Calculations on a polar o-phase (Pca21) Hf0.5Zr0.5O2 (100) film with 6 layers of metal ions and vacuum on both sides (polar c axis, layer-by-layer Hf/Zr ordering, 1 adsorbed HCl per face per 26 Å² surface unit cell) with r2SCAN+rVV10 (remark: not checked against measurements; the bare film is only metastable) yield an energy of adsorption on the initially bare film, per HCl (negative when energetically favoured) of -1.750 eV.